Simulation summary

1. Ag₃GeS₄ (No. 121): HSE06 hybrid DFT lowest optical phonon at the zone centre (negative if imaginary) 43.60 cm⁻¹
2. GeO₄Ti (No. 9), -2% biaxial strain in the (100) plane: r2SCAN meta-GGA (remark: without LO-TO splitting) top optical phonon 1022 cm⁻¹
3. Ag₂GeHgS₄ (No. 121): BLYP+D3(BJ) volume 24 Å³ per atom
4. LaTe₂Tl (No. 160): PET-MAD-S 1.6 (machine-learned potential) volume 39 Å³ per atom